AlTi (P4/mmm, No. 123), randomly placed interstitial C atoms, concentration of 5.9 per 100 host sites by GGA-PBEsol => smallest nearest-neighbour separation between carbon atoms 2.92 Å, d$_{min}$(C–Al) 2.00 Å, d$_{min}$(C–Ti) 2.03 Å, smallest nearest-neighbour separation between aluminum atoms 2.76 Å, d$_{min}$(Al–Ti) 2.70 Å, smallest nearest-neighbour separation between titanium atoms 2.75 Å
amorphous-phase Ti$_{54}$Al$_{36}$C$_{10}$, melt-quench model by GGA-PBEsol (remark: some light atoms bonded to each other; a learned potential made the glass) => min. C–C NN distance 1.48 Å, closest C···Al contact 1.97 Å, closest C···Ti contact 2.01 Å, min. Al–Al NN distance 2.49 Å, closest Al···Ti contact 2.53 Å, min. Ti–Ti NN distance 2.40 Å